First-principles data

orthorhombic Nd3Cu4Si4 in Immm | phonons alone in r²SCAN, at 300 K | mean free path of conduction electrons at 300 K with the r2SCAN meta-GGA 7.2 nm
Fe3Al2Si4 in Cmcm | phonons alone in r²SCAN, at 300 K | mean free path of conduction electrons at 300 K with the r2SCAN meta-GGA 13.3 nm
orthorhombic Ti4ZnN2 in Cmcm | phonons alone in r²SCAN, at 300 K | mean free path of conduction electrons at 300 K with the r2SCAN meta-GGA 7.1 nm
orthorhombic BaAg2Zn3 in Cmcm | phonons alone in r²SCAN, at 300 K | mean free path of conduction electrons at 300 K with the r2SCAN meta-GGA 4.9 nm
tetragonal Mg3Au2Hg in P4/mmm | phonons alone in r²SCAN, at 300 K | mean free path of conduction electrons at 300 K with the r2SCAN meta-GGA 13.5 nm
tetragonal Ho4HfIr5 in P4/mmm | phonons alone in r²SCAN, at 300 K | mean free path of conduction electrons at 300 K with the r2SCAN meta-GGA 23.9 nm
monoclinic Sr2Ho3Se6 in C2/m | phonons alone in r²SCAN, at 300 K | mean free path of conduction electrons at 300 K with the r2SCAN meta-GGA 10.3 nm
monoclinic Ca2Zn5Ge in P21/m | phonons alone in r²SCAN, at 300 K | mean free path of conduction electrons at 300 K with the r2SCAN meta-GGA 7.5 nm
monoclinic Sc5Se8 in C2/m | phonons alone in r²SCAN, at 300 K | mean free path of conduction electrons at 300 K with the r2SCAN meta-GGA 6.7 nm
monoclinic W5Mo7 in P2/m | phonons alone in r²SCAN, at 300 K | mean free path of conduction electrons at 300 K with the r2SCAN meta-GGA 14.5 nm
Ta5W5Mo2 in C2/m | phonons alone in r²SCAN, at 300 K | mean free path of conduction electrons at 300 K with the r2SCAN meta-GGA 12.9 nm
HoCuGe in P63mc | phonons alone in r²SCAN, at 300 K | mean free path of conduction electrons at 300 K with the r2SCAN meta-GGA 20.3 nm